Computed values

Calculations on CaGa4 (C2/m, no. 12) with DFT-r2SCAN yield an electronic density of states near the Fermi level (within about 0.2 eV) of 0.146 states/eV per atom. With r2SCAN+rVV10, we obtain for Sn4Ge4Se7S (P1, no. 1) a directional harmonic mean hole mass ⟨1/mh*⟩⁻¹ of 0.390 m0 and a mixing energy relative to SnGeS2 and SnGeSe2 in the P21/c structure of 2.036 meV per atom. Calculations on a (101)-oriented surface of Ta3Al2 (P4/mbm, no. 127) (10.8-Å-thick slab) with PET-OMAD-S (machine-learned potential) yield a surface energy per unit area of 2.6 J/m². With DFT-r2SCAN, we obtain for a (110)-oriented surface of Ti4TaCo5 (P4/mmm, no. 123) (8.2-Å-thick slab) (remark: doubtful) a surface energy per unit area of 2.4 J/m². With SCAN, we obtain for a Pd dopant on a Pt site (site 1 of 3) in Zr3Pt4 (R-3, no. 148) (site fraction 1/16) an electronic density of states near the Fermi level (within about 0.4 eV) of 0.564 states/eV per atom. With DFT-r2SCAN, we obtain for a Pb dopant on a Sn site (8-fold site) in La2Rh4AgSn3 (C222, no. 21) (site fraction 1/9) a substitution energy E_sub of 0.5 eV. Calculations on a Nb dopant on a Lu site in zircon-type lutetium orthovanadate (site fraction 1/6) with r2SCAN+D3(BJ)-ATM yield a substitution energy E_sub of 4.9 eV. Calculations on V2Ni9Ga (P4/mmm, no. 123) with PBEsol+DMFT yield a largest persistent d-electron local moment in the paramagnet of 0.469 μB and a largest instantaneous d-shell magnetic moment of 1.918 μB.